Task: estimate the harmonic transition-state theory on optB88-vdW//rev-vdW-DF2 result for the reaction Co(Cp)* + O* → Co(cyclo[CCHCHCHCH])* + OH* on Co(0001) (remark: the same calculation in rev-vdW-DF2 missed its lab check on barriers; an adsorbate's ring lies on the surface, and has nearly left its metal).
Answer: log10 k_b (s⁻¹ per site, unit coverages) at 300 °C 5.0

Q: What does rev-vdW-DF2 give for N(CH3)2(ads) → CH3NCH2(ads) + H(ads) on Al3Ta(110) (Al termination, Al precoverage 17.2 nm⁻²) (1.4 nm² cell) (remark: the barrier may be too high, as the path starts above the reactants' lowest state; the saddle has no imaginary mode on a rigid slab)?
A: The transition-state C–H bond length for the bond being broken is 2.35 angstrom, the total net Bader charge of the adsorbed species in the TS geometry is -0.90 e and the ZPE correction to E_a,fwd is -0.17 eV.

Q: What does r2SCAN+rVV10 give for a shorted capacitor of polar (Pca21) ZrO2 (001) between W(110) electrodes (8 cation planes thick, bcc W strained to fit the film, abrupt single-domain model, polarization counted from cubic fluorite, with 1/2 O removed for each outermost cation at its top interface, polarized toward the top interface, planes counted from the interface that the polarization points away from) (remark: not checked against measurements)?
A: The layer-averaged cation Bader charge (cation layer 1) is 2.45 e, the layer-averaged cation Bader charge (cation layer 2) is 2.68 e, the layer-averaged cation Bader charge (cation layer 3) is 2.68 e, the layer-averaged cation Bader charge (cation layer 4) is 2.68 e, the layer-averaged cation Bader charge (cation layer 5) is 2.68 e and the layer-averaged cation Bader charge (cation layer 6) is 2.68 e.

Task: estimate the DFT-HSE06 result for the Be-Cl pair (Be_{Ga}–Cl_{O}) in β-Ga2O3 (C2/m) (in its lowest form at each charge) (remark: the supercell may bias an open shell's anisotropy; not checked against measurements).
Answer: sensitivity of the defect formation energy to biaxial tensile strain in the (001) plane, charge state +1, electron chemical potential at the VBM -17 meV/% and linear coefficient of E_f(ε) for uniaxial stress in the [100] direction, ε > 0 in tension, charge state +1, ε_F at the VBM -16 meV/%

Task: estimate the DFT-PBEsol result for the band of the O-H stretch of OH bonded to Si (2 modes per cell) at the reacting site after the step O-MoOCl3* + H → O-MoOCl2* + HCl (earlier: MoOCl4 binds at O-H and loses Cl as HCl) on SiO2(101) (α-cristobalite, 4.9 single silanols/nm²) (1.6 nm² cell) (remark: the product may have lower forms).
Answer: mean bond length ⟨r⟩ of the stretching bonds 0.979 angstrom

Q: What does PBEsol on r2SCAN geometries give for an extra Fe atom in amorphous InGaZnO4 (charge +3, mean over cells) (remark: not checked against measurements; a learned potential made the glass)?
A: The effective migration barrier over 10 Å, measured from the lowest site is 2.36 eV.

Task: estimate the PBEsol ΔSCF on HSE06 geometries result for an In atom (bonded to 5 O at 2.07 to 2.19 Å; 2.7 Å from the defect's centre; 6.1 Å into the amorphous InGaZnO4 from the interface) at an O vacancy with added 2 H (charge +4; 6.3 Å into the amorphous InGaZnO4 from the interface) in a stack of bilayer of a-Al2O3 on top of a-InGaZnO4 (remark: atoms' shifts narrowly missed their lab check; one small model of the interface; includes a wider rearrangement of the stack; an unsure alignment; the passivant doesn't stay bonded at the defect).
Answer: E_B − ⟨E_B⟩ for In 3d (average taken inside the amorphous InGaZnO4 without the defect) 0.65 eV, initial-state term of the In 3d XPS chemical shift, measured from the mean peak position within the amorphous InGaZnO4 layer of the model without the defect 0.65 eV and core-hole relaxation contribution to the In 3d chemical shift vs. the defect-free a-InGaZnO4 interior average 0.00 eV

Q: What does r2SCAN+rVV10 on rescaled r2SCAN geometries give for the Cl–vacancy complex in Nb (Im-3m) (Cl next to 5 Nb) (remark: not checked against measurements)?
A: The interstitial Cl–vacancy binding energy without zero-point correction (positive = attractive) is 2.70 eV and the trapping energy of interstitial chlorine at the vacancy (positive if trapping is favourable, including r2SCAN zero-point energy) is 2.73 eV.

Q: What does ωB97M-V/SMD//B3LYP-D4 give for the cleavage of the Si–Ge bond by aqueous NH2O⁻ in the Si(OH)3-GeH3 cluster model of SiGe (3 further explicit waters, etchant at 1 mol/L, associative path) (remark: this method missed its lab check)?
A: The E_el(reactant complex) − E_el(separated reactants) is -97.0 kJ mol⁻¹, the ΔE_elec of TS1 (Si-O formation) vs. separated reactants is -61.9 kJ mol⁻¹, the electronic energy of the first intermediate (adduct) relative to the separated reactants is -81.3 kJ mol⁻¹, the electronic energy change from the isolated reactants to transition state 2 (Si-Ge bond dissociation) is -73.7 kJ mol⁻¹, the electronic energy of the bond-cleaved second intermediate (new substituent at the center) measured from the reactants at infinite separation is -115.6 kJ mol⁻¹ and the electronic energy of the third transition state (hydrogen transfer) with respect to the separated reactants is -85.9 kJ mol⁻¹.

Task: estimate the r2SCAN on HSE06 geometries result for the Nb-vacancy pair (Nb_{Zr}–V_{O}) in monoclinic ZrO2 (charge 0, spin 1/2, on the O site with 4 Zr at a mean 2.21 Å, about C1 symmetry, nucleus: Zr with 6 O at 2.04 to 2.25 Å, 3.46 Å from the atom with the most spin) (remark: not checked against measurements).
Answer: ⁹¹Zr nuclear quadrupole coupling constant (NQCC) -42.4 MHz

Task: estimate the ωB97X-D3(BJ) result for gaseous Ir(hfac)(NH2)2(CO) (hfac: hexafluoroacetylacetonate).
Answer: electric dipole magnitude 2.61 D

Task: estimate the r2SCAN+rVV10//rev-vdW-DF2 result for the reaction Al(CH3)2Cl* → Al(CH3)Cl* + CH3* on Al/Ni-terminated NiAl(110) precovered with 3.0 (EtCp) per nm² (1.64 nm² cell) (remark: the same calculation in rev-vdW-DF2 missed its lab check on clean surfaces' barriers; it binds differently on the clean surface; the clean surface's cell may differ in width).
Answer: transition-state destabilization relative to the clean surface, both energies referenced to the gas (positive = less stable) 1.49 eV

Q: What does rev-vdW-DF2 give for S diffusion along the coherent interface of Cu(111) with two sheets of h-BN (matched at 1:1 surface cells, rotated by 0°, BN strained by 0.7% and 0.7%) (remark: the same calculation in r2SCAN missed its lab check; an idealized interface)?
A: The activation energy for diffusion along [-101] (including any defect formation energy) is 0.90 eV, the activation energy for diffusion along [1-21] (including any defect formation energy) is 0.90 eV, the activation energy in the easiest direction minus the bulk value is -0.53 eV and the effective boundary activation energy with segregation, Q_gb + E_seg, minus the bulk activation energy (lowest-Q direction) is -1.81 eV.

Q: What does r2SCAN+rVV10 give for cerium-doped HfO2, antipolar orthorhombic phase (Pbca), dopant concentration 12.5% of cation sites (clamped to the polar phase's (001) plane at +2% biaxial strain, in its own lowest orientation, one quasi-random Hf28Ce4O64 cell)?
A: The cell volume divided by the number of cation sites is 34.59 Å³ and the σ_∥ (mean in-plane stress, tensile positive) is 7.3 GPa.

Task: estimate the ωB97M-V/SMD//B3LYP-D4 result for the third intermediate (INT3) in the aqueous cleavage of the Zr-O bond of Zr(OH)3-OZr(OH)3, a cluster model of ZrO2, by the HF2⁻ anion (1 further explicit water, etchant at 1 mol/L, a path on which the metal first binds the new group; at this point: with the bond whole and a new group other than water on the metal).
Answer: WBI of the Zr–O bond to the leaving group 0.48, IAO net charge q(Zr) of the central atom 1.79 e and IAO charge on the leaving O -0.83 e

Task: estimate the LAK on r2SCAN geometries result for an O atom (bonded to 2 Ga and 1 Zn; 3.03 Å from the defect) at an O vacancy holding one H (charge +1; as H on metal; the missing O was bonded to 1 In, 1 Ga and 1 Zn; nearest metals Zn at 2.0 Å, Ga at 2.0 Å, In at 2.9 Å, Ga at 3.1 Å and Ga at 3.2 Å) in amorphous In-Ga-Zn oxide (In:Ga:Zn = 1:2:1) (remark: such values missed their lab check; a learned potential made the glass).
Answer: oxygen-17 quadrupolar coupling C_Q 4.52 MHz

Q: What does DFT-PBEsol give for the band of the skeletal bend at C bonded to O, two Ru and W (the 2nd highest in wavenumber of 3 such; one mode per cell) at the reacting site before the step W(CO)5* → W(CO)4* + CO* (earlier: W(CO)6 dissociates at its bond to CO) on Ru(0001) (clean) (1.0 nm² cell) (remark: not checked against measurements)?
A: The infrared intensity per cell for polarization perpendicular to the surface is 0.7 km/mol.

Q: What does HSE06 on r2SCAN+rVV10 geometries give for a bilayer of GaSe-type Ga2SeTe (Se-Ga-Ga-Te from the bottom) in AbbA BaaB stacking (sites lettered from the bottom, anions in capitals) (remark: not checked against measurements)?
A: The absolute Γ-point VBM position (referenced to the vacuum above) is -5.255 eV, the contribution of layer 1 from the bottom to the valence band maximum is 100 %, the contribution of layer 2 from the bottom to the valence band maximum is 0.00 %, the E_CBM(Γ) − E_vac (top side) is -3.548 eV, the wavefunction weight on layer 1 from the bottom at the conduction band edge E_c is 20 % and the wavefunction weight on layer 2 from the bottom at the conduction band edge E_c is 80 %.

Q: What does rev-vdW-DF2 on r2SCAN+rVV10 geometries give for one HF molecule on free-standing monolayer h-BN, 13-atom hole (three rings about one B), 9 rim atoms each with one H (remark: r2SCAN+rVV10 missed its lab check on the few such cases measured)?
A: The adsorption energy E_ads in the physisorbed state (negative when bound) is -0.300 eV.

Q: What does transition-state theory on r2SCAN+rVV10 give for one N2 molecule in amorphous LaAlO3 network (at one cell's bottleneck, centred 1.44 Å from the nearest atom of the undisturbed glass, closest contact N to O 2.56 Å) (remark: not checked against measurements; a learned potential made the glass; bonds of the glass change; what the saddle joins is unconfirmed; the barrier is only a lower bound for its path; a lower path may be missing; the top is approximate, as no saddle converged; uncertain by an order of magnitude or more; a real film may be far more permeable)?
A: The log10 of that cell's dilute-gas permeability in mol/(m s Pa) at 25 °C is -63.1, the log10 of that cell's dilute-gas permeability in mol/(m s Pa) at 200 °C is -45.4 and the log10 of that cell's dilute-gas permeability in mol/(m s Pa) at 400 °C is -36.4.

Task: estimate the harmonic transition-state theory on rev-vdW-DF2 result for the reaction Ru(CH3C(O)CHC(CH2)O)(acac)* → Ru(acac)* + CH3C(O)CHC(CH2)O* on Al/Ru-terminated RuAl(110) (acac: acetylacetonate) (remark: this method missed its lab check on barriers; DFT didn't follow the whole path).
Answer: decadic logarithm of the forward rate coefficient in s⁻¹ at 200 °C 0.6, decadic logarithm of the forward rate coefficient in s⁻¹ at 300 °C 3.0, decadic logarithm of the forward rate coefficient in s⁻¹ at 400 °C 4.7 and log10 k_b (s⁻¹ per site, unit coverages) at 300 °C -1.9

Q: What does r2SCAN on HSE06 geometries give for a Co-for-Hf substitution (Co_{Hf}) in ZrHfO4 (Pc) (polar orthorhombic phase, Hf and Zr in alternate (001) planes, charge +1, spin 1, about C1 symmetry, nucleus: O with 1 Co at 1.94 Å, 1 Hf at 2.07 Å and 1 Zr at 2.20 Å, 1.94 Å from the atom with the most spin) (remark: a lower, rearranged state exists; the ground state is unsure; in a test radical the isotropic part was over 25% off the all-electron value)?
A: The ¹⁷O isotropic hyperfine coupling constant is -8.40 MHz and the axial component of the ¹⁷O hyperfine tensor, (A∥ − A_iso)/2 is -8.13 MHz.

Q: What does RPBE//rev-vdW-DF2 give for conversion of adsorbed Mo((CH3)3CN)2(N(CH3)2)2 into Mo(CH3C(CH2)(CH3)N)((CH3)3CN)(N(CH3)2)2 and an H atom, both adsorbed, on molybdenum (110) precovered by 24.0 B atoms per square nanometre (1.75 nm² cell) (remark: the barrier may be far too high, as the path may not begin at the reactant's lowest pose; the search may have missed a lower arrangement of the layer)?
A: The reaction barrier measured from the adsorbed reactant is 2.52 eV, the energy of the activated complex relative to the reactant in the gas phase is 1.91 eV and the transition-state destabilization relative to the clean surface, both energies referenced to the gas (positive = less stable) is 1.40 eV.

Q: What does rev-vdW-DF2 give for a 6-layer stack of WS2 in AbA CaC AbA BcB CaC AbA stacking (sites lettered from the bottom, anions in capitals) (remark: not checked against measurements)?
A: The ΔV (electrostatic potential averaged over atomic sites, layer 2 − layer 1, counted from the bottom) is 68.4 mV, the ΔV (electrostatic potential averaged over atomic sites, layer 3 − layer 2, counted from the bottom) is -60.6 mV, the ΔV (electrostatic potential averaged over atomic sites, layer 4 − layer 3, counted from the bottom) is -61.1 mV, the ΔV (electrostatic potential averaged over atomic sites, layer 5 − layer 4, counted from the bottom) is -61.2 mV and the ΔV (electrostatic potential averaged over atomic sites, layer 6 − layer 5, counted from the bottom) is -68.8 mV.